Formula; Case; Functional; Remark; Log10 of the rate constant of crossing the barrier in s⁻¹ (from the adsorbed state, 100 °C); Log10 of the rate constant of crossing the barrier in s⁻¹ (from the adsorbed state, 200 °C); Log10 of the rate constant of crossing the barrier in s⁻¹ (from the adsorbed state, 300 °C); Log10 of the rate constant of crossing the barrier in s⁻¹ (from the adsorbed state, 400 °C)
α-cristobalite SiO2(101) with 4.9 single Si-OH groups per nm²; "reaction O-SbCl2* + Sb(SiMe3)3 → O-SbCl(Sb(SiMe3)2)* + SiMe3Cl (ligand swap with a co-reactant; following O-H* + SbCl3 → O-SbCl2* + HCl; the grafted Sb is bonded to one O of the surface), periodic surface cell, 1.63 nm²"; transition-state theory on ωB97M-V//r²SCAN+rVV10; not checked against measurements; 0.8; 3.3; 4.9; 6.0